| compound | system | functional | remark | segregation energy from the same defect in bulk MoSi2 (negative if bound) [eV] |
|---|---|---|---|---|
| diffusion of the interstitial H along the coincidence interface of tetragonal MoSi2(110) with TiN(001) | commensurate 6:12 interface supercell, rotated 1.7°, TiN strained 2.7%/-3.8% | r2SCAN | this method missed its lab check; an idealized interface | -1.04 |
| diffusion of the interstitial N along the (114)[1-10] symmetric tilt grain boundary in C11b MoSi2 | - | r2SCAN | not checked against measurements | -2.58 |
| diffusion of the interstitial C along the coincidence interface of tetragonal MoSi2(110) with Ti(0001) | matched at 4:9 surface cells, rotated by 0.1°, Ti strained by 2.8% and 2.5% | RPBE | the same calculation in r2SCAN missed its lab check; an idealized interface; the defect probably lies lower away from the interface | -4.78 |